First-principles data

HSE06 hybrid DFT run on tetragonal BiCa₄Te₂Cl in I4/mmm finished: calculated band gap = 1.8 eV
HISS run on Rb5CuO2Te in P4/mmm (remark: doubtful) finished: hole mass (harmonic mean over directions) = 2.432 m_e